First-principles data

Hf3Ti2Ga3 (P6_3/mcm, no. 193), +2.4% biaxial strain in the (0001) plane, other dimensions held | PET-OMAD-S (machine-learned potential) | energy difference ΔE with respect to the unstrained lattice 18.25 meV/atom | direction-averaged in-plane stress σip (positive for tension) 6.432 GPa
BaSr2Sn3O9 (P4/mmm, no. 123), +0.8% uniaxial strain along [110] | r2SCAN | energy difference ΔE with respect to the unstrained lattice 0.585 meV/atom | uniaxial stress σ (positive in tension) 1.978 GPa